Calculated properties

* Bi2O3 (C2): r2SCAN calculated band gap 2.56 eV [measured: Bi2O3 (α, P21/c): band gap = 2.84 eV (powder)]
* CdBe3Se4 (I-42m), As(Se): the study of a defect (r²SCAN+rVV10, against HSE06's band edges, with one trapped carrier's self-interaction removed) defect's formation energy in mid-gap, under the growth that favours it 0.42 eV